Calculated properties

Formula; Case; Method; Remark; Thermochemical threshold energy at 0 K [eV]
electron-induced heterolytic cleavage SiHBrI2 → SiHI2⁺ + Br⁻ in the gas phase; -; PBE0-D3(BJ)//ωB97X-D3(BJ); not checked against measurements; 7.87
the gas-phase dissociative electron attachment e⁻ + HfBr2 → HfBr + Br⁻; -; PBE0-D3(BJ)//ωB97X-D3(BJ); not checked against measurements; 1.36
dissociative ionization of gaseous SiCl2(CO) into SiCl(CO) + Cl⁺ + 2 e⁻ by electron impact; -; B2GP-PLYP-D3(BJ)//ωB97X-D3(BJ); not checked against measurements; 16.67
gas-phase dissociative ionization e⁻ + NEt → H2CN + CH3⁺ + 2 e⁻; parent molecule: ethylnitrene; PBE0-D3(BJ)//ωB97X-D3(BJ); not checked against measurements; 11.07
the gas-phase dissociative electron attachment e⁻ + NiHCl → NiCl + H⁻; -; B2GP-PLYP-D3(BJ)//ωB97X-D3(BJ); "not checked against measurements; spin-contaminated; an electronic state is unsure"; 2.38
gas-phase dissociative electron attachment e⁻ + SiMe(NCO) → Si(NCO)⁻ + CH3; -; B2GP-PLYP-D3(BJ)//ωB97X-D3(BJ); not checked against measurements; 1.82
electron-attachment-induced cleavage of vapor-phase CH2FCl into neutral CH2Cl and the atomic fluorine anion; -; PBE0-D3(BJ)//ωB97X-D3(BJ); not checked against measurements; 1.34
gas-phase dissociative electron attachment e⁻ + NMe2Pr → CH3NCH2CH2CH3⁻ + CH3; parent molecule: N,N-dimethylpropylamine; PBE0-D3(BJ)//ωB97X-D3(BJ); not checked against measurements; 2.59
gas-phase ion-pair formation e⁻ + LaCp3 → LaCp2⁺ + Cp⁻ + e⁻; -; PBE0-D3(BJ)//ωB97X-D3(BJ); not checked against measurements; 6.97
gas-phase dissociative ionization e⁻ + SiMe3Cl → SiMe2Cl⁺ + CH3 + 2 e⁻; -; CCSD(T)//ωB97X-D3(BJ); not checked against measurements; 10.70
gas-phase dissociative ionization e⁻ + InH(OiPr) → In(OiPr) + H⁺ + 2 e⁻; -; B2GP-PLYP-D3(BJ)//ωB97X-D3(BJ); not checked against measurements; 14.31
gas-phase dissociative ionization e⁻ + RuMeCl → RuMe + Cl⁺ + 2 e⁻; -; ωB97M-V//ωB97X-D3(BJ); "not checked against measurements; a ground state's spin is unsure"; 16.64
gas-phase dipolar dissociation SiCl2(OSiH3) + e⁻ → SiCl2⁻ + SiH3O⁺ (rearranged) + e⁻; -; B2GP-PLYP-D3(BJ)//ωB97X-D3(BJ); not checked against measurements; 8.85
gas-phase dissociative ionization e⁻ + GaMeEt → GaMe⁺ + C2H5 + 2 e⁻; -; ωB97M-V//ωB97X-D3(BJ); not checked against measurements; 8.97
the gas-phase ion-pair formation e⁻ + MeCH=NH → HCNH⁺ + CH3⁻ + e⁻; parent molecule: ethanimine; PBE0-D3(BJ)//ωB97X-D3(BJ); not checked against measurements; 11.09
gas-phase ion-pair formation e⁻ + n-C4F9 → CF3CF2CF2CF⁺ (rearranged) + F⁻ + e⁻; parent molecule: nonafluorobutyl radical; r²SCAN-D4//ωB97X-D3(BJ); not checked against measurements; 10.74
the gas-phase dissociative electron attachment e⁻ + BH2Et → BHEt⁻ + H; -; r²SCAN-D4//ωB97X-D3(BJ); "not checked against measurements; a ground state's spin is unsure"; 4.24
the gas-phase dissociative electron attachment e⁻ + WClBr3 → WClBr2⁻ + Br; -; ωB97M-V//ωB97X-D3(BJ); not checked against measurements; 1.09
electron-induced heterolytic cleavage B(SiCl3)Cl2 → B(SiCl3)Cl⁺ + Cl⁻ in the gas phase; -; PBE0-D3(BJ)//ωB97X-D3(BJ); not checked against measurements; 8.88
gas-phase dissociative electron attachment e⁻ + IrMeCl3 → IrCl3 + CH3⁻; -; CCSD(T)//ωB97X-D3(BJ); not checked against measurements; 2.21
the gas-phase dissociative ionization e⁻ + WO2(NMe2) → WO2 + NMe2⁺ + 2 e⁻; -; r²SCAN-D4//ωB97X-D3(BJ); "not checked against measurements; a ground state's spin is unsure; the ion is taken intact, though it has a lower isomer"; 12.87
gas-phase dissociative electron attachment e⁻ + MoO(NMe2) → Mo(NMe2) + O⁻; -; B2GP-PLYP-D3(BJ)//ωB97X-D3(BJ); not checked against measurements; 5.53
gas-phase DEA channel BCl2(OH2) + e⁻ → BCl2⁻ + H2O; -; ωB97M-V//ωB97X-D3(BJ); not checked against measurements; -1.10
the gas-phase dissociative electron attachment e⁻ + RuCp(CO) → Ru(CO)⁻ + Cp; -; PBE0-D3(BJ)//ωB97X-D3(BJ); not checked against measurements; 2.44